Crystal	Space group	Theory	DOS(EF) [per eV per atom]
cubic ordered Ta₀.₅Nb₀.₅Cr₂	F4̄3m, #216	r²SCAN	0.89